Calculated properties

OH-terminated amorphous SiO<sub>2</sub> (4.1 OH nm⁻²), reaction O-H* + HfCp(NMe2)3 → O-Hf(C5H5)(NMe2)2* + HNMe2 (HfCp(NMe2)3 = (cyclopentadienyl)tris(dimethylamido)hafnium) at a full inhibitor layer of trimethoxy(phenyl)silane (bound by SiPh(OMe)3 + H* → SiC8H11O2* + CH4O; 2.1 per nm²), less one molecule per cell,, A = 1.45 nm², P = 10 Pa by transition-state theory on ωB97M-V//r²SCAN+rVV10 (remark: not checked against measurements; one patch of a glass that a learned potential made; the reference layer relaxed to a lower form; the slab has a lower form; with estimated vibrations) => Arrhenius activation energy of the reaction from the adsorbed state (250 °C) 0.18 eV, log10 of the rate constant of the reaction from the adsorbed state in s⁻¹ (250 °C) 10.3, log10 of the reverse rate constant in s⁻¹ (250 °C) 5.9, log10 of the reaction probability per collision (250 °C) 0.0
Si-terminated hexagonal MoSi<sub>2</sub>(10-11) with adsorbed SiBr<sub>4</sub> by RPBE//rev-vdW-DF2 (remark: the same calculation in rev-vdW-DF2 missed its lab check) => adsorption energy (negative if bound) 0.27 eV, formation energy (against HBr(g), SiH4(g) and H2(g)) -2.36 eV
Al vacancy on Al/Cu-terminated θ-CuAl2(101), as-cleaved surface cell kept, top atoms shifted to the lowest minimum found by PBEsol + transition-state theory with r²SCAN vibrations (remark: the same calculation in r2SCAN missed its lab check on pure metals' adatoms; its lowest form is Al vacancy plus Al on Cu's site plus Cu on Al's site; this form of the face wouldn't be stable in equilibrium; the path runs obliquely to this direction) => log10 of the defect's own diffusion coefficient in cm²/s at 300 °C (along [-1-11]) -8.6
RhCl(CO) on MnP-type RhSi(011), Si-terminated, in the b < a < c axis setting by r²SCAN+rVV10//rev-vdW-DF2 (remark: the same calculation in rev-vdW-DF2 missed its lab check; some starts fell apart, so it may be short-lived) => formation energy (against Rh(s), CH4(g), H2O(g), HCl(g) and H2(g)) 0.28 eV
dangling bond on a Ga atom back-bonded to two As and one O, near the interface between Al<sub>2</sub>O<sub>3</sub> and GaAs(001) terminated by Ga, 0.8 Å into the GaAs from interface 1, the upper cation-terminated (001) face of GaAs against Al2O3, total charge 0, reaction: Ga-H → H in one of that atom's back bonds by r2SCAN (remark: one path at one site in one model; not checked against measurements) => forward barrier 1.78 eV, reverse barrier 0.28 eV, reaction energy (final less initial state) 1.49 eV
a Ga dangling bond (backed by three As) near the interface of HfO2 on GaAs(110), 1.0 Å into the GaAs from interface 2, the lower (110) face of GaAs against HfO2, total charge 0, reaction: Ga• + HF → Ga-F + H by LC-ωPBE (remark: one path at one site in one model; the released atom ends up bonded, not free; not checked against measurements) => reaction energy (final less initial state) -1.24 eV
gas-phase ligand-exchange reaction MoO<sub>2</sub>Br<sub>2</sub> + BCl<sub>3</sub> → MoO<sub>2</sub>BrCl + BBrCl<sub>2</sub> by PBE0-D3(BJ)//ωB97X-D3(BJ) (remark: not checked against measurements) => reaction enthalpy at 298 K 16.5 kJ/mol
amorphous InGaZnO4, O atom (bonded to 1 In, 1 Ga and 1 Zn; 3.13 Å from the defect) at interstitial H (charge -1; as H on metal; nearest metals In at 1.9 Å, In at 2.0 Å, Zn at 3.3 Å, Zn at 3.3 Å and Ga at 3.3 Å) by r2SCAN (remark: not checked against measurements; a learned potential made the glass; usually not the lowest form at this charge; without the cell's charged background, about 0.2 eV higher per unit of positive charge; with the core hole its sign may differ) => initial-state O 1s binding-energy shift (relative to its element's mean in the defect-free film) -0.37 eV, initial-state O 1s binding-energy shift (relative to the same atom without the defect) -0.02 eV
wurtzite Al<sub>0.67</sub>Sc<sub>0.33</sub>N alloyed with La at 2.08% of the cation sites, fully relaxed, single Al<sub>31</sub>Sc<sub>16</sub>LaN<sub>48</sub> SQS by r²SCAN+rVV10 (remark: not checked against measurements) => lattice constant a 3.279 Å, lattice constant c 5.015 Å
(10-10)-plane 180° domain wall of wz-Zn<sub>0.750</sub>Mg<sub>0.250</sub>O, IDB* zigzag wall, one random alloy configuration, 216-site supercell by r²SCAN+rVV10 => lattice constant a (of a single domain) 3.235 Å, lattice constant c (of a single domain) 5.170 Å
an extra Pt atom in amorphous Ta36Si14N50, relaxed from the largest voids, mean over sites by RPBE on r²SCAN geometries (remark: the same calculation in r2SCAN missed its lab check; a learned potential made the glass; the glass settled further at some sites; single hops understate the barrier to diffusion) => barrier of the easiest single hop 1.03 eV, solution energy at the easiest hop's saddle (against bulk Pt) 1.38 eV
amorphous mixed oxide of indium, gallium and zinc in the atomic proportions 1:2:1, O atom (neighbours Ga at 1.89 Å (which has 4 O), Zn at 2.06 Å (4 O), In at 2.13 Å (6 O), Zn at 2.28 Å (5 O); 2.31 Å from the defect) at interstitial H (charge 0; as H on metal; nearest metals Zn at 1.7 Å, Ga at 2.3 Å, Ga at 2.6 Å, Ga at 2.9 Å and Ga at 3.0 Å) by r2SCAN (remark: a learned potential made the glass; this form is never the stable one in HSE06) => isotropic ¹⁷O hyperfine coupling -56.7 MHz, principal ¹⁷O hyperfine value (smallest in size) -38.5 MHz, principal ¹⁷O hyperfine value (middle in size) -38.8 MHz, principal ¹⁷O hyperfine value (largest in size) -92.9 MHz
gas-phase dissociative ionization e⁻ + SnCl4(SMe2) → SnCl4⁺ + Me2S + 2 e⁻ by PBE0-D3(BJ)//ωB97X-D3(BJ) (remark: not checked against measurements) => thermochemical threshold energy at 0 K 11.62 eV
gas-phase reaction AlBr3(NH2Me) → AlBr3 + MeNH2 by a collision-limit estimate on r²SCAN-D4//PBE0-D3(BJ) (remark: not checked against measurements) => log10 of an upper bound on the high-pressure rate constant in s⁻¹ (200 °C) -0.4, log10 of an upper bound on the high-pressure rate constant in s⁻¹ (300 °C) 2.9, log10 of an upper bound on the high-pressure rate constant in s⁻¹ (400 °C) 5.1
wurtzite-type AlN with beryllium substituted on 16.7% and zirconium on 16.7% of the cation sites, fully relaxed, single Al<sub>32</sub>Be<sub>8</sub>Zr<sub>8</sub>N<sub>48</sub> SQS by HSE06 (remark: not checked against measurements) => lattice constant a 3.175 Å, lattice constant c 4.894 Å
anatase (TiO<sub>2</sub>), gallium atom occupying a titanium lattice site (Ga<sub>Ti</sub>) by r2SCAN (remark: this charge state isn't settled) => distance from the Ga atom to its nearest neighbour, O (charge +3) 1.83 Å, displacement of the Ga atom from the lattice site (charge +3) 0.26 Å, distance from the Ga atom to its nearest neighbour, O (charge +2) 1.80 Å, displacement of the Ga atom from the lattice site (charge +2) 0.55 Å, distance from the Ga atom to its nearest neighbour, O (charge -1) 1.94 Å, displacement of the Ga atom from the lattice site (charge -1) 0.00 Å